the reactant complex of the gas-phase ligand exchange IrF6 + BCl3 → IrClF5 + BCl2F, quartet
functional: ωB97X-D3(BJ)
entropy at 298 K and 1 bar relative to the separated reactants: -126.6 J/(mol K)
total Hirshfeld charge on the first reactant's atoms: -0.31 e
net spin population on the first reactant's atoms: 2.01

the reactant complex of the gas-phase ligand exchange MoF6 + AlH3 → MoHF5 + AlH2F, singlet
functional: ωB97X-D3(BJ)
entropy at 298 K and 1 bar relative to the separated reactants: -97.7 J/(mol K)
total Hirshfeld charge on the first reactant's atoms: 0.22 e

the reactant complex of the gas-phase oxidative addition Co(CO)3 + CH3CH2I → Co(C2H5)I(CO)3, doublet
functional: ωB97X-D3(BJ)
entropy at 298 K and 1 bar relative to the separated reactants: -150.8 J/(mol K)
total Hirshfeld charge on the first reactant's atoms: -0.23 e
net spin population on the first reactant's atoms: 0.97

product complex of the gas-phase reaction HfCp2Cl2 + cyclo[NHSiH2NHSiH2] → Hf(cyclo[NSiH2NHSiH2])Cp2Cl + HCl, singlet; second reactant: a molecular model of a silazane ring of two Si; surface modeled: silicon nitride
functional: ωB97X-D3(BJ)
remark: a structure keeps a stray imaginary mode
entropy at 298 K and 1 bar relative to the separated reactants: -169.3 J/(mol K)

the product complex of the gas-phase ligand exchange AlH(CH3)2 + SiH2Cl2 → AlH(CH3)Cl + SiH2ClCH3, singlet
functional: ωB97X-D3(BJ)
entropy at 298 K and 1 bar relative to the separated reactants: -162.2 J/(mol K)
Al-Cl distance (additional bond between the two reactants): 2.49 Å
Al-Cl Mayer bond order (additional bond between the two reactants): 0.37
total Hirshfeld charge on the first reactant's atoms: 0.00 e

product complex (PC) for the abstraction NiCl2(g) + H(g) → NiCl(g) + HCl(g), in the doublet electronic state
functional: ωB97X-D3(BJ)
entropy at 298 K and 1 bar relative to the separated reactants: -76.2 J/(mol K)
total Hirshfeld charge on the first reactant's atoms: -0.17 e
net spin population on the first reactant's atoms: 1.00

encounter complex in the gas-phase protolytic reaction of MoOCl4 with HCOOH yielding MoO(HCOO)Cl3 and HCl, spin-zero state
functional: ωB97X-D3(BJ)
entropy at 298 K and 1 bar relative to the separated reactants: -154.4 J/(mol K)
total Hirshfeld charge on the first reactant's atoms: -0.09 e

the product complex of the gas-phase ligand exchange SiH2Cl2 + Al(N(CH3)2)3 → SiHCl2N(CH3)2 + AlH(N(CH3)2)2, singlet
functional: ωB97X-D3(BJ)
entropy at 298 K and 1 bar relative to the separated reactants: -203.8 J/(mol K)
Si-N distance (additional bond between the two reactants): 2.03 Å
Si-N Mayer bond order (additional bond between the two reactants): 0.61
total Hirshfeld charge on the first reactant's atoms: -0.25 e

intermediate of the gas-phase silylation Ru(MeCp)2 + SiH4 → Ru(MeCp)(SiH3) + MeCpH, singlet, whose only reacting bonds are the old Ru-C and the new Ru-Si; MeCpH: 1-methylcyclopentadiene
functional: ωB97X-D3(BJ)
entropy at 298 K and 1 bar relative to the separated reactants: -130.8 J/(mol K)
Ru-H distance (additional bond between the two reactants): 1.58 Å
Ru-H Mayer bond order (additional bond between the two reactants): 0.75
total Hirshfeld charge on the first reactant's atoms: 0.23 e

the product complex of the gas-phase protolysis RuCp2 + HCOOH → Ru(HCOO)Cp + CpH, singlet
functional: ωB97X-D3(BJ)
entropy at 298 K and 1 bar relative to the separated reactants: -150.8 J/(mol K)
total Hirshfeld charge on the first reactant's atoms: 0.28 e

pre-reactive complex in the gas-phase reaction of HfI4 with SiH(OSiH3)3 to give HfHI3 and SiI(OSiH3)3, singlet; second reactant: a molecular model of a hydride; surface modeled: silica
functional: ωB97X-D3(BJ)
entropy at 298 K and 1 bar relative to the separated reactants: -197.0 J/(mol K)
Hf-O distance (additional bond between the two reactants): 2.30 Å
Hf-O Mayer bond order (additional bond between the two reactants): 0.30
total Hirshfeld charge on the first reactant's atoms: -0.02 e

an intermediate of the gas-phase ligand exchange CuCl + AlH3 → CuH + AlH2Cl, singlet, with both the old and the new bonds, off the path
functional: ωB97X-D3(BJ)
entropy at 298 K and 1 bar relative to the separated reactants: -129.0 J/(mol K)
Cu-Al distance (additional bond between the two reactants): 2.45 Å
Cu-Al Mayer bond order (additional bond between the two reactants): 0.33
total Hirshfeld charge on the first reactant's atoms: 0.19 e